DFT results

Formula, Symmetry, System, Functional, E_vac − E_VBM [eV]
Ca3N2, C2/m, "(100) surface, 12.1 Å film", r2SCAN, 2.60
TiSe2 (titanium diselenide), #165, "two-dimensional crystal, 1 layer", rev-vdW-DF2, 5.58
Ge3SeTe2, #156, "(11-20) surface plane, 8.2 Å film", HSE06, 5.16
YFBr2, -, "Te substituting for Br in a sheet, 1 in 18", r2SCAN, 6.75
ordered Rb2S0.5Se0.5, #123, "(101) surface plane, 13.5 Å film", r2SCAN, 3.08
RbI3, Pnma, "(010) surface, 13.1 Å film", HSE06, 6.51
KScSe2, P-3m1, "(10-10) surface, 13.6 Å film", LDA, 5.08
LiAuS2, #12, "(110) surface plane, 12.6 Å film", HSEsol, 5.93
YAgOSe, #166, "(11-20) surface plane, 7.9 Å film", r2SCAN+rVV10, 5.26
AuAsO3, #12, "(100) surface plane, 9.7 Å film", HLE17, 7.57
BaGeP2, I-42d, "(110) surface, 15.2 Å film", PBEsol, 3.85
CaLa2ZrO6, #14, "(010) surface plane, 9.0 Å film", r2SCAN+D3(BJ)-ATM, 5.54
RaGaAs, #156, "(11-20) surface plane, 10.9 Å film", SG4, 2.90
SrPo (strontium polonide), #225, "(001) surface plane, 6.8 Å film", r2SCAN, 4.75
Pb3S2Se, #71, "(010) surface plane, 12.0 Å film", SG4, 4.38
IrSiTe, #14, "(010) surface plane, 9.4 Å film", r2SCAN, 5.03